crystal & symmetry & system & functional & remark & result \\
\hline
trigonal Co₂AlPb₂ & P3̄m1 & - & DFT-LDA & - & density of states within about 0.2 eV of the Fermi level 0.845 states/eV per atom \\
Na2CuBiF6 & P4/mmm & - & DFT (PBEsol) & - & density of states within about 0.2 eV of the Fermi level 0.111 states/eV per atom \\
tetragonal BaNbMnSb₂ & I4̄m2 & on the lattice of BaNbMnAs2 & DFT (PBEsol) & - & density of states within about 0.2 eV of the Fermi level 0.531 states/eV per atom; spin polarisation near the Fermi level -23.61 %; largest spin moment on one atom 2.451 μB \\
Y2PdInSn4 & P4/mmm & +3% uniaxial strain along [110] & revPBE & - & density of states within about 0.2 eV of the Fermi level 0.494 states/eV per atom \\
Cu7Ni & Fm-3m & -0.8% biaxial strain in the (001) plane & DFT (PBEsol) & - & density of states within about 0.2 eV of the Fermi level 0.322 states/eV per atom; energy relative to the unstrained cell 0.790 meV/atom; mean in-plane stress, positive in tension -1.319 GPa \\
LiTi3Se6 & P-3m1 & +2.4% biaxial strain in the (0001) plane & PBE+D3(BJ) & - & density of states within about 0.2 eV of the Fermi level 0.484 states/eV per atom; energy relative to the unstrained cell 9.860 meV/atom; mean in-plane stress, positive in tension 3.247 GPa \\
tetragonal TiNbO₄ & I4̄m2 & +1.5% uniaxial strain along [100] & DFT-LDA & - & density of states within about 0.2 eV of the Fermi level 0.671 states/eV per atom; spin polarisation near the Fermi level 36.61 %; largest spin moment on one atom 0.304 μB \\
trigonal WMo₂ & P3̄m1 & - & DFT-LDA & - & density of states within about 0.2 eV of the Fermi level 0.560 states/eV per atom \\
HfNbS₄ & - & 2D slab & DFT (PBEsol) & - & density of states within about 0.2 eV of the Fermi level 0.365 states/eV per atom \\
TaMoSe3Te & - & sheet & DFT-LDA & - & density of states within about 0.2 eV of the Fermi level 0.570 states/eV per atom \\
monoclinic TaVH & Cm & +1.5% biaxial strain in the (001) plane & DFT (PBE) & - & density of states within about 0.2 eV of the Fermi level 0.593 states/eV per atom; mean Fermi velocity 4.681 10⁵ m/s \\
hexagonal NaGaSeTe & P6̄m2 & - & PBE+D3(BJ) & - & density of states within about 0.2 eV of the Fermi level 0.991 states/eV per atom \\
trigonal CrMoN₂ & P3̄m1 & -1% biaxial strain in the (10-10) plane & DFT (PBE) & doubtful & density of states within about 0.2 eV of the Fermi level 0.673 states/eV per atom; mean Fermi velocity 4.331 10⁵ m/s; energy relative to the unstrained cell 4.633 meV/atom; mean in-plane stress, positive in tension -7.936 GPa \\
half-Heusler MgNiBi & F4̄3m & at 2 GPa & DFT-LDA & - & density of states within about 0.2 eV of the Fermi level 0.482 states/eV per atom; mean Fermi velocity 6.665 10⁵ m/s \\
rhombohedral InBSb₂ & R3m & - & DFT (PBE) & - & density of states within about 0.2 eV of the Fermi level 0.210 states/eV per atom; mean Fermi velocity 4.473 10⁵ m/s \\
rhombohedral Li₂OsFeN₆ & R3̄ & - & r2SCAN+rVV10 & - & density of states within about 0.2 eV of the Fermi level 0.691 states/eV per atom; largest spin moment on one atom 0.000 μB \\
trigonal NbWSSe₃ & P3m1 & - & GFN1-xTB (tight binding) & doubtful: it relaxed to a cell whose proportions differ from the given one's by over 8% & density of states within about 0.2 eV of the Fermi level 0.799 states/eV per atom \\
NbWCN & Pmma & - & DFT (PBE) & - & density of states within about 0.2 eV of the Fermi level 0.236 states/eV per atom \\
VWCrN3 & P3m1 & - & DFT (r2SCAN) & - & density of states within about 0.2 eV of the Fermi level 0.626 states/eV per atom \\
Hf2Zr2C3N & R-3m & +1.2% biaxial strain in the (0001) plane & DFT (PBE) & - & density of states within about 0.2 eV of the Fermi level 0.168 states/eV per atom; energy relative to the unstrained cell 5.806 meV/atom; mean in-plane stress, positive in tension 6.073 GPa \\
trigonal Ge₂Ti₂Te₅ & P3̄m1 & +1.5% biaxial strain in the (11-20) plane, other dimensions held & DFT-LDA & - & density of states within about 0.2 eV of the Fermi level 0.722 states/eV per atom \\
hexagonal ZrWC₂ & P6̄m2 & - & DFT-LDA & - & density of states within about 0.2 eV of the Fermi level 0.170 states/eV per atom; mean Fermi velocity 4.988 10⁵ m/s \\
monoclinic TiMo₇ & C2/m & - & rev-vdW-DF2 & - & density of states within about 0.2 eV of the Fermi level 0.517 states/eV per atom \\
monoclinic CoPt₂NiGe₄ & Pm & - & vdW-DF-C09 & - & density of states within about 0.2 eV of the Fermi level 0.371 states/eV per atom \\